Task: estimate the r2SCAN+rVV10 result for a film of L12 VIr$_{3}$(111) on tetragonal Sr$_{3}$SiO$_{5}$(110).
Answer: shortest distance across 1.72 Å and interface dipole 2.79 eV